compound  space group  method  mixing energy relative to BeRuSi and BeFeSi in the I4mm structure [meV atom⁻¹]
Be2FeRuSi2  Amm2  RPA@r2SCAN  28.82